HSE06 on r2SCAN geometries run on a-InGaZnO4 at a low density of 5.53 g/cm³, O atom (bonded to 1 In, 1 Ga and 1 Zn; to 1 In, 1 Ga and 2 Zn without the defect; 2.59 Å from the defect) at an O vacancy (charge +2; the missing O was bonded to 3 In and 1 Zn; nearest metals In at 2.2 Å, In at 2.4 Å, In at 2.8 Å, In at 3.3 Å and Zn at 3.5 Å) (remark: such values missed their lab check; a learned potential made the glass; includes a lasting rearrangement of the glass) finished: quadrupole coupling C_Q of ¹⁷O = 4.66 MHz